Computed values

CHC(O)O adsorbed on Ir(211) was studied in rev-vdW-DF2 (remark: this method missed its lab check), where its formation energy taking CH4(g), H2O(g) and H2(g) as reference states equals 2.37 eV.

Within rev-vdW-DF2, CH3C(CH2)O on the (110) surface of molybdenum (remark: this method missed its lab check) is found to have a formation energy taking CH4(g), H2O(g) and H2(g) as reference states of 0.99 eV.

Within rev-vdW-DF2, CH2C(C)C(CH2)CH2 on the (10-15) surface of ruthenium (remark: this method missed its lab check) is found to have a ΔE_form (ref. CH4(g) and H2(g)) of 4.08 eV.

AlH(CH3) adsorbed on Al-terminated γ-TiAl(110) was studied in optB88-vdW//rev-vdW-DF2 (remark: the same calculation in rev-vdW-DF2 missed its lab check), where its formation energy from bulk Al and gaseous CH4 equals -0.40 eV.

Within RPBE//rev-vdW-DF2, Hf(N(CH3)2)2N adsorbed on Hf/N-terminated HfN(100) (remark: the same calculation in rev-vdW-DF2 missed its lab check) is found to have a ΔE_form (ref. Hf(s), CH4(g), NH3(g), H2(g)) of 2.76 eV.

CHCC adsorbed on Si-terminated t-MoSi2(112) was studied in optB88-vdW//rev-vdW-DF2 (remark: the same calculation in rev-vdW-DF2 missed its lab check), where its ΔE_form (ref. CH4(g) and H2(g)) equals 3.99 eV.

Within r²SCAN+rVV10//rev-vdW-DF2, CH2OH adsorbed on Si-terminated tetragonal WSi2(112) (remark: the same calculation in rev-vdW-DF2 missed its lab check) is found to have a formation energy taking CH4(g), H2O(g) and H2(g) as reference states of 0.61 eV.

Within RPBE//rev-vdW-DF2, CHCHCHCHCH adsorbed on the Si-terminated TaSi2(10-12) surface (remark: the same calculation in rev-vdW-DF2 missed its lab check) is found to have a ΔE_form (ref. CH4(g) and H2(g)) of 6.77 eV.

NH2 on Al/Sc-terminated Al3Sc(111) was studied in optB88-vdW//rev-vdW-DF2 (remark: the same calculation in rev-vdW-DF2 missed its lab check), where its ΔE_form (ref. NH3(g) and H2(g)) equals -1.10 eV.

CoH adsorbed on the Si-terminated CoSi2(111) surface was studied in optB88-vdW//rev-vdW-DF2 (remark: the same calculation in rev-vdW-DF2 missed its lab check), where its formation energy from bulk Co and gaseous H2 equals -0.34 eV.

Within rev-vdW-DF2, Ti(cyclo[CCHCHCHCHCH]) adsorbed on Al-terminated Al3Ti(110) (remark: this method missed its lab check) is found to have a formation energy, ΔE_form, using solid Ti, CH4 gas and H2 gas as references of 5.69 eV.

amorphous indium gallium zinc oxide (In:Ga:Zn = 2:1:3 in atomic ratio) with interstitial hydrogen (site average, EF at the conduction-band edge, referenced to ½H2) was studied in HISS (remark: a learned potential made the glass; not checked against measurements; some of its traps are shallow in r2SCAN, and may ionise in a larger cell), where its ΔEf (charge -1) equals 0.44 eV.

F_O in amorphous In-Ga-Zn-O (In:Ga:Zn = 1:1:4) (on a fourfold O site with Zn (1.97, 1.97 Å) and In (2.08, 2.48 Å) neighbors in the pristine host, Fermi energy at the conduction band edge, with respect to ½F2 and ½O2) was studied in HSE (remark: a learned potential made the glass; not checked against measurements; one site in one model), where its ΔEf (charge +1) equals -1.22 eV and its ΔEf (charge -1) equals 0.59 eV.

Within HSE, the Cl_O defect in a-In-Zn-O (In/Zn = 1/3) (former O site (4 × Zn, originally 1.92, 1.96, 1.99, 2.02 Å), EF at CB edge, vs. 1/2 Cl2 and 1/2 O2) (remark: a learned potential made the glass; not checked against measurements; one site in one model; includes a lasting rearrangement of the glass) is found to have a ΔEf (charge +1) of 0.53 eV.

Mo(CH3C(CH2)(CH3)N)((CH3)3CN) adsorbed on Si-terminated Mo3Si(110) was studied in RPBE//rev-vdW-DF2 (remark: the same calculation in rev-vdW-DF2 missed its lab check), where its ΔE_form (ref. Mo(s), CH4(g), NH3(g), H2(g)) equals 8.01 eV.

interstitial O in amorphous In-Ga-Zn oxide (In:Ga:Zn = 2:3:1) (at a site where it rests at charge 0 as a peroxide ion, with O bonded to In at 2.12 Å, In at 2.19 Å, and O bonded to Ga at 2.00 Å, Ga at 2.03 Å, Fermi level at the conduction band minimum, against ½O2) was studied in HISS (remark: a learned potential made the glass; not checked against measurements, and a related check on crystals missed; a single hole may be bound too weakly; one site in one model), where its ΔEf (charge -1) equals -0.37 eV.

Within rev-vdW-DF2, CH2C(CH2)NC(CH2)N on Ni-terminated δ-Ni2Si(100), indexed with b < a < c (remark: this method missed its lab check) is found to have a formation energy taking CH4(g), NH3(g) and H2(g) as reference states of 6.17 eV.

H interstitial near the interface of SiO2 and Si0.5Ge0.5(001) strained to Si (2.1 Å into the Si0.5Ge0.5 from interface 1, bonded to 2 Si at charge +1, bonded to 1 Si at charge -1, Fermi level at the VBM of Si0.5Ge0.5, against H2 molecules) was studied in HISS (remark: one site in one model; its depth differs with its charge; not checked against measurements), where its ΔEf, charge state -1 equals 1.85 eV.

Within r²SCAN+rVV10//rev-vdW-DF2, Ti(CH3)2 on N/Ti-terminated TiN(100) (remark: the same calculation in rev-vdW-DF2 missed its lab check) is found to have a formation energy, ΔE_form, using solid Ti, CH4 gas and H2 gas as references of 0.87 eV.

interstitial H near the a-SiO2/a-InGaZnO4 interface (site in a-InGaZnO4 at 6.0 Å from interface no. 2, bound to 1 O in the +1 state and to 1 In plus 1 Zn in the -1 state, Fermi energy at the a-InGaZnO4 valence band edge, vs. H2 molecules) was studied in r²SCAN (remark: one site in one model; not checked against measurements), where its ΔEf, charge state +1 equals -2.29 eV.

an interstitial N2 molecule in amorphous InGaZnO4 (cooled at 3 K/ps) (at a site beside a void where it rests at charge 0 as an N2 molecule, with N bonded to no metal, and N bonded to no metal, Fermi level at the conduction band minimum, against N2 gas) was studied in r²SCAN (remark: a learned potential made the glass; not checked against measurements; without dispersion; one site in one model), where its ΔEf (charge 0) equals 1.18 eV.

cyclo-CH2CH2CH2CH2CH2CH2CH2CH adsorbed on Rh(211) was studied in rev-vdW-DF2 (remark: this method missed its lab check), where its ΔE_form (ref. CH4(g) and H2(g)) equals 4.87 eV.

a +2 charged peroxide defect (self-trapped holes) in amorphous indium gallium zinc oxide (In:Ga:Zn = 3:1:1) (average for sites at the top of the valence band, Fermi energy at the bottom of the conduction band, relative to the film without the defect) was studied in HSE (remark: a learned potential made the glass; not checked against measurements, and a related check on crystals missed), where its ΔEf (charge +2) equals 2.71 eV.

Within r²SCAN+rVV10//rev-vdW-DF2, adsorbed IrI2 on the Si-terminated (011) facet of IrSi (axes chosen so that b < a < c) (remark: the same calculation in rev-vdW-DF2 missed its lab check) is found to have a formation energy, ΔE_form, using solid Ir, HI gas and H2 gas as references of -2.54 eV.